Task: estimate the DFT (PBEsol) result for Ti$_{4}$Fe$_{4}$CoIr$_{3}$In$_{4}$ [P$\bar{4}$3m] (remark: doubtful: the cell and its end members may not have kept one structure).
Answer: energy of mixing from TiFeIrIn and TiFeCoIn in the F-43m structure -0.129 meV/atom

Task: estimate the LAK result for Ti2Fe2CoIrIn2 [P-4m2] (remark: doubtful: it includes the strain energy of another functional's geometry).
Answer: energy of mixing from TiFeIrIn and TiFeCoIn in the F-43m structure 4.985 meV/atom